Within LAK on r²SCAN geometries, a Zn atom (bonded to 4 O; 2.74 Å from the defect) at interstitial H (charge -1; as a hydroxyl; nearest metals Zn at 2.4 Å, Zn at 2.4 Å, In at 2.6 Å, Zn at 2.7 Å and In at 2.9 Å) in amorphous In-Zn oxide (In:Zn = 1:5) (remark: such values missed their lab check; a learned potential made the glass; it may ionize in a larger cell; metals trap two of the electrons, and in HSE06 such forms are almost never as stable as charge +1) is found to have a zinc-67 quadrupolar coupling C_Q of 18.7 MHz.

Within r²SCAN, a Zn atom (bonded to 4 O at 1.93 to 2.01 Å) in amorphous In-Ga-Zn oxide (In:Ga:Zn = 2:1:3) (defect-free, quenched sample 6) (remark: such values missed their lab check; a learned potential made the glass) is found to have a zinc-67 quadrupolar coupling C_Q of 16.0 MHz and an electric-field-gradient (EFG) asymmetry η of 0.31.

Within HSE06 on r²SCAN geometries, a Zn atom (bonded to 4 O; 3.88 Å from the defect) at an O vacancy holding one H (charge +1; as H on metal; the missing O was bonded to 1 Ga and 2 Zn; nearest metals Ga at 1.7 Å, Zn at 1.9 Å, Zn at 2.1 Å, Ga at 3.2 Å and Zn at 3.2 Å) in amorphous gallium-zinc oxide (1:5 Ga:Zn) (remark: such values missed their lab check; a learned potential made the glass; the sign means little, as η is near 1) is found to have a zinc-67 quadrupolar coupling C_Q of 18.7 MHz.

A Zn atom (bonded to 4 O; 3.09 Å from the defect) at an O vacancy (charge +2; the missing O was bonded to 1 In, 2 Ga and 1 Zn; nearest metals In at 2.3 Å, Ga at 2.3 Å, Ga at 2.4 Å, Zn at 2.9 Å and Ga at 3.0 Å) in amorphous In-Ga-Zn oxide (In:Ga:Zn = 3:2:1) was studied in LAK on r²SCAN geometries (remark: such values missed their lab check; a learned potential made the glass), where its zinc-67 quadrupolar coupling C_Q equals 36.2 MHz.

Within r²SCAN, a Zn atom (bonded to 4 O at 1.94 to 2.05 Å) (the higher in coupling of 2 such) in amorphous indium-zinc oxide (1:3 In:Zn) (non-defective cell, melt-quench realization 5) (remark: such values missed their lab check; a learned potential made the glass) is found to have a zinc-67 quadrupolar coupling C_Q of 15.1 MHz and an electric-field-gradient (EFG) asymmetry η of 0.64.

Within r²SCAN, a Zn atom (bonded to 4 O; 3.27 Å from the defect) at an O vacancy with one H 4.3 Å away (charge +1; as H on metal; the missing O was bonded to 2 In and 1 Ga; the metals nearest to the vacant site are Ga at 1.9 Å, In at 2.4 Å, In at 2.9 Å, Zn at 3.3 Å and Zn at 4.0 Å) in low-density amorphous structure of InGaZnO4 at 4.75 grams per cubic centimetre (remark: such values missed their lab check; a learned potential made the glass) is found to have a zinc-67 quadrupolar coupling C_Q of 42.6 MHz and an electric-field-gradient (EFG) asymmetry η of 0.41.

A Zn atom (bonded to 4 O at 1.95 to 2.09 Å) in amorphous indium-zinc oxide (1:1 In:Zn) (non-defective cell, melt-quench realization 6) was studied in r²SCAN (remark: such values missed their lab check; a learned potential made the glass; the sign means little, as η is near 1), where its zinc-67 quadrupolar coupling C_Q equals 21.8 MHz and its electric-field-gradient (EFG) asymmetry η equals 0.93.

Within HSE06 on r²SCAN geometries, a Zn atom (bonded to 4 O at 1.88 to 2.04 Å) in amorphous In-Ga-Zn oxide (In:Ga:Zn = 1:1:4) (defect-free, quenched sample 5) (remark: such values missed their lab check; a learned potential made the glass) is found to have a zinc-67 quadrupolar coupling C_Q of -26.7 MHz.

Within r²SCAN, a Zn atom (bonded to 4 O at 1.92 to 2.05 Å) in a-In–Ga–Zn–O with cation ratio In:Ga:Zn = 1:3:6 (non-defective cell, melt-quench realization 5) (remark: such values missed their lab check; a learned potential made the glass) is found to have a zinc-67 quadrupolar coupling C_Q of 27.9 MHz and an electric-field-gradient (EFG) asymmetry η of 0.22.

Within HSE06 on r²SCAN geometries, a Zn atom (bonded to 4 O; 3.61 Å from the defect) at interstitial H (charge -1; as H on metal; nearest metals In at 1.7 Å, In at 1.8 Å, In at 2.7 Å, Zn at 3.4 Å and Zn at 3.6 Å) in amorphous indium-zinc oxide (5:1 In:Zn) (remark: such values missed their lab check; a learned potential made the glass; usually not the lowest form at this charge) is found to have a zinc-67 quadrupolar coupling C_Q of 30.6 MHz.

Within r²SCAN, a Zn atom (bonded to 4 O; 3.06 Å from the defect) at interstitial H (charge -1; as a hydroxyl; nearest metals Zn at 2.7 Å, In at 2.7 Å, Zn at 2.8 Å, Zn at 3.1 Å and Zn at 3.1 Å) in amorphous In-Zn oxide (In:Zn = 1:2) (remark: such values missed their lab check; a learned potential made the glass; it may ionize in a larger cell; metals trap two of the electrons, and in HSE06 such forms are almost never as stable as charge +1; includes a lasting rearrangement of the glass) is found to have a zinc-67 quadrupolar coupling C_Q of 20.5 MHz and an electric-field-gradient (EFG) asymmetry η of 0.42.

A Zn atom (bonded to 4 O at 1.91 to 2.05 Å) in amorphous Ga-Zn oxide (Ga:Zn = 1:1) (defect-free, quenched sample 3) was studied in r²SCAN (remark: such values missed their lab check; a learned potential made the glass), where its zinc-67 quadrupolar coupling C_Q equals -23.9 MHz and its electric-field-gradient (EFG) asymmetry η equals 0.48.

A Zn atom (bonded to 4 O; to 5 O without the defect; 3.56 Å from the defect) at an O vacancy holding one H (charge -1; as H on metal; the missing O was bonded to 3 Ga; nearest metals Ga at 1.8 Å, Ga at 1.8 Å, Ga at 1.9 Å, Zn at 3.6 Å and Ga at 3.6 Å) in amorphous gallium-zinc oxide (5:1 Ga:Zn) was studied in HSE06 on r²SCAN geometries (remark: such values missed their lab check; a learned potential made the glass; metals trap two of the electrons; the sign means little, as η is near 1), where its zinc-67 quadrupolar coupling C_Q equals -23.1 MHz.

A Zn atom (bonded to 4 O; 3.89 Å from the defect) at interstitial H (charge -1; as H on metal; nearest metals Zn at 1.6 Å, In at 2.0 Å, In at 3.3 Å, In at 3.3 Å and Zn at 3.4 Å) in a-In–Ga–Zn–O with cation ratio In:Ga:Zn = 5:1:6 was studied in LAK on r²SCAN geometries (remark: such values missed their lab check; a learned potential made the glass; usually not the lowest form at this charge; the sign means little, as η is near 1), where its zinc-67 quadrupolar coupling C_Q equals 21.5 MHz.

Within HSE06 on r²SCAN geometries, a Zn atom (bonded to 3 O; to 4 O without the defect; 1.99 Å from the defect) at an O vacancy (charge 0; the missing O was bonded to 1 In, 1 Ga and 1 Zn; nearest metals Ga at 1.6 Å, In at 1.6 Å, Zn at 2.0 Å, In at 3.3 Å and Zn at 3.4 Å) in a-In–Ga–Zn–O with cation ratio In:Ga:Zn = 2:1:2 (remark: such values missed their lab check; a learned potential made the glass) is found to have a zinc-67 quadrupolar coupling C_Q of 27.1 MHz.

A Zn atom (bonded to 4 O at 1.90 to 2.06 Å) in amorphous gallium-zinc oxide (1:2 Ga:Zn) (non-defective cell, melt-quench realization 6) was studied in HSE06 on r²SCAN geometries (remark: such values missed their lab check; a learned potential made the glass), where its zinc-67 quadrupolar coupling C_Q equals 20.6 MHz.

A Zn atom (bonded to 5 O; 2.73 Å from the defect) at interstitial H (charge +1; as a hydroxyl; nearest metals In at 2.5 Å, In at 2.6 Å, Zn at 2.7 Å, In at 2.8 Å and Zn at 2.9 Å) in amorphous indium-zinc oxide (2:1 In:Zn) was studied in r²SCAN (remark: such values missed their lab check; a learned potential made the glass), where its zinc-67 quadrupolar coupling C_Q equals -17.7 MHz and its electric-field-gradient (EFG) asymmetry η equals 0.24.

Within r²SCAN, a Zn atom (bonded to 3 O; to 4 O without the defect; 1.72 Å from the defect) (the lower in coupling of 2 such) at an O vacancy (charge 0; the missing O was bonded to 1 Ga and 3 Zn; nearest metals Ga at 1.4 Å, Zn at 1.7 Å, Zn at 1.7 Å, Zn at 2.3 Å and Zn at 3.3 Å) in a-In–Ga–Zn–O with cation ratio In:Ga:Zn = 1:1:2 (remark: such values missed their lab check; a learned potential made the glass) is found to have a zinc-67 quadrupolar coupling C_Q of 10.0 MHz and an electric-field-gradient (EFG) asymmetry η of 0.84.

A Zn atom (bonded to 4 O; 3.97 Å from the defect) at interstitial H (charge +1; as a hydroxyl; nearest metals Zn at 2.3 Å, In at 2.4 Å, Ga at 2.6 Å, In at 2.6 Å and Ga at 2.8 Å) in a-In–Ga–Zn–O with cation ratio In:Ga:Zn = 1:2:1 was studied in HSE06 on r²SCAN geometries (remark: such values missed their lab check; a learned potential made the glass), where its zinc-67 quadrupolar coupling C_Q equals 25.1 MHz.

Within LAK on r²SCAN geometries, a Zn atom (bonded to 4 O; 2.48 Å from the defect) at an O vacancy holding two H (charge +2; as one H on metal and a hydroxyl; the missing O was bonded to 4 In; nearest metals In at 2.1 Å, In at 2.3 Å, In at 2.3 Å, In at 2.6 Å and Ga at 3.5 Å) in amorphous In-Ga-Zn oxide (In:Ga:Zn = 3:1:2) (remark: such values missed their lab check; a learned potential made the glass) is found to have a zinc-67 quadrupolar coupling C_Q of -21.2 MHz.

Within r²SCAN, a Zn atom (bonded to 3 O and 1 H; to 5 O without the defect; 1.91 Å from the defect) at an O vacancy holding one H (charge +1; as H on metal; the missing O was bonded to 2 Ga and 2 Zn; nearest metals Ga at 2.2 Å, Zn at 2.4 Å, Ga at 2.4 Å, Zn at 2.6 Å and Ga at 3.5 Å) in amorphous Ga-Zn oxide (Ga:Zn = 2:1) (remark: such values missed their lab check; a learned potential made the glass) is found to have a zinc-67 quadrupolar coupling C_Q of 28.4 MHz and an electric-field-gradient (EFG) asymmetry η of 0.59.